DFT results

At the LAK on r2SCAN geometries level, an O atom (bonded to 1 Ga and 3 Zn; 2.44 Å from the defect) at an O vacancy holding one H (charge -1; as H on metal; the missing O was bonded to 3 In and 1 Zn; nearest metals Zn at 1.5 Å, Zn at 1.7 Å, Zn at 1.8 Å, Zn at 2.4 Å and Zn at 3.2 Å) in amorphous InGaZnO4 (remark: such values missed their lab check; a learned potential made the glass; metals trap two of the electrons, and in HSE06 such forms are almost never as stable as charge +1; includes a lasting rearrangement of the glass) shows a C_Q(¹⁷O) of 3.23 MHz.